RbNbAsO5Cl [P4/nmm], (100) surface, 6.7 Å film; r²SCAN+D3(BJ)-ATM; surface energy γ: 0.5 J m-2